First-principles data

Mo interstitial in a-GeO2, in the +2 charge state, mean over the most stable site of each cell by r2SCAN meta-GGA (remark: a learned potential made the glass) => Bader charge of Mo 2.55 e, net spin moment 1 μB
gas-phase reaction As(OEt)3 + H2O → As(OH)(OEt)2 + EtOH by transition-state theory on PBE0-D3(BJ)//ωB97M-V (remark: not checked against measurements; the barrier from the reactants' complex may be much higher) => log10 of the rate per molecule in s⁻¹ under 100 Pa of the co-reactant (200 °C) -9.0, log10 of the rate per molecule in s⁻¹ under 100 Pa of the co-reactant (300 °C) -7.1, log10 of the rate per molecule in s⁻¹ under 100 Pa of the co-reactant (400 °C) -5.8